First-principles data

compound; space group; system; method; remark; result
intermetallic Ta3Pd; Pm-3n, no. 223; -; MS-B86bl; -; density of states within about 0.2 eV of the Fermi level 1.027 states/eV per atom
intermetallic Cu4Al; R-3m, no. 166; -; DFT (PBEsol); -; density of states within about 0.2 eV of the Fermi level 0.323 states/eV per atom
PuCoC2 (plutonium cobalt carbide); Amm2, no. 38; +2.25% (001) biaxial strain, out-of-plane dimension fixed; PBEsol+SOC; -; "density of states within about 0.2 eV of the Fermi level 1.460 states/eV per atom; largest spin moment on one atom 4.375 μB; largest orbital moment on one atom, in size 2.583 μB"
manganese tetraboride; Immm, no. 71; -; optB88-vdW; -; "density of states within about 0.2 eV of the Fermi level 0.158 states/eV per atom; spin polarisation near the Fermi level -16.74 %; largest spin moment on one atom 0.558 μB"
CrRu3; Pm-3m; on the lattice of CrCo3; r2SCAN+SOC; -; "density of states within about 0.2 eV of the Fermi level 0.777 states/eV per atom; largest spin moment on one atom 0.091 μB; largest orbital moment on one atom, in size 0.001 μB"
intermetallic Sc2FeCo3; R-3m, no. 166; (0001)-plane biaxial strain: -0.8%; r2SCAN meta-GGA; -; "density of states within about 0.2 eV of the Fermi level 0.708 states/eV per atom; spin polarisation near the Fermi level -52.77 %; largest spin moment on one atom 2.602 μB"
HfMoS2Te2; P3m1, no. 156; -; HSE06 hybrid DFT; doubtful: the average over energy may be far from the value at the Fermi level itself, and can even change the other way; density of states within about 0.2 eV of the Fermi level 0.256 states/eV per atom
intermetallic Sc3Al; Pm-3m, no. 221; at the lattice parameters of Sc3Sn; SCAN; -; "density of states within about 0.2 eV of the Fermi level 1.514 states/eV per atom; mean Fermi velocity 2.291 10⁵ m/s"
TiPtTe4 (titanium platinum telluride); P2/m, no. 10; at p = 4 GPa; DFT-LDA; -; density of states within about 0.2 eV of the Fermi level 0.640 states/eV per atom
Y5ScIn2O2 (yttrium scandium indium oxide); Amm2, no. 38; -; SOGGA; -; density of states within about 0.2 eV of the Fermi level 0.755 states/eV per atom
GeOPb3; Pm-3m, no. 221; -; SCAN+rVV10; doubtful; density of states within about 0.2 eV of the Fermi level 0.199 states/eV per atom
CLaRu2Si2Y; Cm, no. 8; -; HSE12; -; density of states within about 0.2 eV of the Fermi level 0.241 states/eV per atom